We ran PBE on GaBGeO [No. 156] (at 10 GPa) and found that its density of states within about 0.2 eV of the Fermi level is 0.172 states/eV per atom.

When TiMoS₃ [No. 11] (-0.75% (001) biaxial strain) is calculated with WC, the density of states within about 0.2 eV of the Fermi level is 0.367 states/eV per atom.

When Hf₂ZrTiN₄ [No. 65] (at 8 GPa) is calculated with PBEsol, the density of states within about 0.2 eV of the Fermi level is 0.337 states/eV per atom.

We ran PBE on Mn2FePtZn4 [Pmmm] and found that its density of states within about 0.2 eV of the Fermi level is 0.618 states/eV per atom, its spin polarisation near the Fermi level is -49.22 % and its largest spin moment on one atom is 3.087 μB.

We ran PBEsol on Sn₂GeSi [No. 25] (+3% (001) biaxial strain) (remark: doubtful) and found that its density of states within about 0.2 eV of the Fermi level is 0.080 states/eV per atom.

When LaTi₂S₄I [No. 123] is calculated with PBEsol+SOC, the density of states within about 0.2 eV of the Fermi level is 0.571 states/eV per atom.

When B₂NSb [No. 35] is calculated with PBE+D3(BJ), the density of states within about 0.2 eV of the Fermi level is 0.236 states/eV per atom and the mean Fermi velocity is 6.525 10⁵ m/s.

When B1 cadmium(II) oxide (at 12 GPa) is calculated with WC (remark: doubtful), the density of states within about 0.2 eV of the Fermi level is 0.034 states/eV per atom.

We ran revTPSS on PbSiC2 [Pmm2] (at 0.5 GPa) and found that its density of states within about 0.2 eV of the Fermi level is 0.301 states/eV per atom and its mean Fermi velocity is 8.250 10⁵ m/s.

When HfCo₂Si [No. 123] (+1% axial strain along [110] at fixed cross-section) is calculated with rev-vdW-DF2, the density of states within about 0.2 eV of the Fermi level is 0.708 states/eV per atom.

When IrAl₂ [No. 123] is calculated with LDA, the density of states within about 0.2 eV of the Fermi level is 0.318 states/eV per atom and the mean Fermi velocity is 8.561 10⁵ m/s.

We ran PBE on CoNiGeSi [No. 31] and found that its density of states within about 0.2 eV of the Fermi level is 0.341 states/eV per atom.

We ran r²SCAN on Nb4CN2 [I4/mmm] (-1.5% biaxial strain in the (001) plane) and found that its density of states within about 0.2 eV of the Fermi level is 0.439 states/eV per atom, its energy relative to the unstrained cell is 11.81 meV/atom and its mean in-plane stress, positive in tension is -10.41 GPa.

We ran r²SCAN on MnSnTe₃ [No. 146] and found that its density of states within about 0.2 eV of the Fermi level is 0.469 states/eV per atom, its spin polarisation near the Fermi level is 20.24 % and its largest spin moment on one atom is 4.074 μB.

We ran r²SCAN on Co₂InP [No. 4] (remark: doubtful: the average over energy may be far from the value at the Fermi level itself, and can even change the other way) and found that its density of states within about 0.2 eV of the Fermi level is 0.320 states/eV per atom.

We ran LDA on CuRuRhNiAl₄ [No. 25] (under +1.5% shear between [100] and [010]) and found that its density of states within about 0.2 eV of the Fermi level is 0.461 states/eV per atom.

When NbWSi₄ [No. 12] ((100) biaxial strain, ε∥ = +2.25%, ε⊥ = 0) is calculated with PBE, the density of states within about 0.2 eV of the Fermi level is 0.274 states/eV per atom, the energy relative to the unstrained cell is 18.97 meV/atom and the mean in-plane stress, positive in tension is 9.239 GPa.

We ran PBEsol on LiInV₂O₆ [No. 123] and found that its density of states within about 0.2 eV of the Fermi level is 0.393 states/eV per atom.

When Mo [P63/mmc] is calculated with PBEsol, the density of states within about 0.2 eV of the Fermi level is 1.279 states/eV per atom and the mean Fermi velocity is 5.266 10⁵ m/s.

We ran PBEsol on a two-dimensional crystal of Hf₃VSSe₇ (with the lattice vectors of Hf₃ZrSSe₇) and found that its density of states within about 0.2 eV of the Fermi level is 0.474 states/eV per atom, its spin polarisation near the Fermi level is 88.92 % and its largest spin moment on one atom is 1.179 μB.

When In₂TeSe [No. 123] (at 1.5 GPa) is calculated with rev-vdW-DF2 (remark: doubtful: the k-mesh, or the interpolation on it, may be too coarse), the density of states within about 0.2 eV of the Fermi level is 0.493 states/eV per atom and the mean Fermi velocity is 6.872 10⁵ m/s.

We ran WC on Cu (copper) [No. 63] and found that its density of states within about 0.2 eV of the Fermi level is 0.296 states/eV per atom and its mean Fermi velocity is 10.26 10⁵ m/s.

We ran PBEsol on NbTaO4 [Cmmm] (at 2 GPa) and found that its density of states within about 0.2 eV of the Fermi level is 0.498 states/eV per atom.

We ran r²SCAN on Nb₂AsP [No. 44] (+1.5% axial strain along [001] at fixed cross-section) (remark: doubtful) and found that its density of states within about 0.2 eV of the Fermi level is 0.163 states/eV per atom.